MoReTe4 (P-6m2), at 3 GPa | r2SCAN+rVV10 | average DOS within approximately ±0.2 eV of the Fermi level: 0.337 states/eV per atom | degree of spin polarisation around E_F: 76.75 %
LaYGa2O6 (P4/mmm) | DFT-LDA | electron effective mass m*: 0.56 m0